[r²SCAN+U] NpO6Rb2Sr2 [C2/m]: nearest neighbours (Np–O) = 2.08 Å, nearest neighbours (Sr–O) = 2.49 Å, nearest neighbours (Rb–O) = 2.88 Å